{"formula": "Fe₃Sr₄LiO₁₂", "sg": "Im-3m, #229", "case": "neutral oxygen monovacancy (next to 2 Fe), 40-atom simulation cell", "xc": "hybrid DFT (HSE06)", "highest spin magnetic moment among all atomic sites [Bohr magnetons]": 3.048}
{"formula": "Ir4Rh", "sg": "I4/m", "case": "(110) surface, 12.8 Å film", "xc": "hybrid DFT (HSE06)", "remark": "doubtful: it includes the strain energy of another functional's geometry", "surface energy σ [J m-2]": 3.6}
{"formula": "Ir₄YGe₆", "sg": "I-42m, #121", "case": "neutral germanium monovacancy (site 1 of 2), relative to the pure elements, supercell of 33 atoms", "xc": "BEEF-vdW", "remark": "doubtful: it includes the strain energy of another functional's geometry", "energy of formation [eV]": 0.2}
{"formula": "FeCoPt", "sg": "Imm2", "case": "(100) surface, 5.3 Å film", "xc": "DFT (PBEsol)", "surface energy σ [J m-2]": 2.4}